triclinic MgBi4O8 [P-1, No. 2], neutral Bi monovacancy (site 2 of 3), 26-atom cell, μi = μi(pure element) by LDA → formation energy E_f 6.0 eV
CuAu-ordered CuInS2, Ge incorporated on the S sublattice, 1 in every 16 substituted by HISS → computed largest energy gap near the Fermi level 0.806 eV, computed energy of the lowest unoccupied state relative to the highest occupied state 0.806 eV [experimental value: undoped CuInS2 (chalcopyrite, I-42d): band gap 1.5 eV (298 K)]
RuZn2Si [P63/mmc], (10-10) surface, 6.9 Å film by r2SCAN (remark: doubtful) → electronic DOS in a window of about ±0.2 eV centered on the Fermi energy 0.436 states/eV per atom
monoclinic MgAl2GeN4 [Pm, No. 6], neutral native Ge interstitial, 32-atom cell, μi = μi(pure element) by PBEsol → formation energy E_f 7.6 eV